formula & method & remark & result \\
\hline
ZrAl$_{3}$ on an InP(001) substrate & r²SCAN & - & interface energy 0.64 J/m² \\
Fddd TiSi2(111) on P3221 SiO2(01-11) & r2SCAN+rVV10 with HSE06 band edges & this method failed a lab check: a barrier's change between two metals on one substrate & electron barrier 3.81 eV; hole barrier 4.06 eV \\
TaSi$_{2}$ on a Si(111) substrate, with Pt segregated at the interface & r²SCAN & - & interface energy 1.21 J/m² \\
LaPd$_{3}$ on a SiGe(001) substrate & r²SCAN & - & interface energy -0.19 J/m² \\
crystalline Ti$_{3}$NbC$_{4}$/ZrO$_{2}$ stack, with 2 O/nm² at the interface & r2SCAN with HSE06 band edges & a learned potential made the glass; doubtful & hole barrier 4.233 eV \\
Sc$_{3}$CoC$_{4}$ on an AlSb(110) substrate & r2SCAN with HSE06 band edges & this method failed its lab check & electron barrier 0.85 eV; hole barrier 0.72 eV \\
Al3Sc(111) on SrO-ended SrTiO3(001) (cubic perovskite structure) & r2SCAN+rVV10 & - & spacing 2.53 Å \\
interface of ZnO with Cd$_{x}$Zn$_{1-x}$O (x = 0.25), strained to In$_{0.3125}$Ga$_{0.6875}$N (0001) & HSE06 with spin–orbit coupling & - & electron barrier from the first layer into the second -0.479 eV; computed first layer's gap 2.476 eV; computed second layer's gap 1.896 eV \\